A Mg substitutional on Cu in 3R delafossite YCuO<sub>2</sub> (1 out of 7) was studied in DFT (PBEsol), where its substitution energy equals -0.9 eV. Cs<sub>2</sub>Pb<sub>2</sub>I<sub>5</sub>Br (space group #139) was studied in SCAN, where its volume equals 49 Å³/atom. Zn2CdS3 (space group Cmc21) was studied in PET-OMat-S (machine-learned potential), where its energy of mixing from CdS and ZnS in the P63mc structure equals 4.711 meV/atom. Within WC, Sn<sub>2</sub>Sb<sub>2</sub>Se<sub>5</sub>(010) surface (space group #8) (thickness t = 11.8 Å) is found to have a surface energy of 0.2 J/m2. Within DFT (PBEsol), MgCdCaO<sub>3</sub> (space group #12) is found to have a mean electronic relative permittivity of 3.953 and a long-wavelength refractive index (mean over directions) of 1.988. Neutral antisite vanadium on the Mn sublattice in B2 VMn (supercell of 32 atoms) was studied in SCAN (remark: doubtful: the average over energy may be far from the value at the Fermi level itself, and can even change the other way), where its density of states within about 0.4 eV of the Fermi level equals 0.416 states/eV per atom. AlGa<sub>2</sub>N<sub>3</sub> (space group #36) was studied in DFT (PBEsol), where its mean distance from Ga to its 4 nearest neighbours equals 1.950 Å. Within revPBE, tetragonal rutile vanadium(IV) oxide(001) surface (thickness t = 4.2 Å) is found to have a density of states within about 0.2 eV of the Fermi level of 0.330 states/eV per atom, a spin polarisation near the Fermi level of 99.14 % and a largest spin moment on one atom of 0.810 μB.